MACE-MPA-0 (machine-learned potential) predicts that RuIrCuAl (space group P4mm) has a volume of 13.4 Å³ per atom.
r2SCAN meta-GGA gives Mn4Co4Si3Ge (space group Pm) a volume of 12.3 Å³ per atom.
r2SCAN meta-GGA predicts that PuPd2Si2 (space group I4/mmm, No. 139) (remark: not the ground state) has a volume of 17.2 Å³ per atom.
HSE06 hybrid DFT gives In3Ga5P4As4 (space group Cm) a volume of 23.6 Å³ per atom.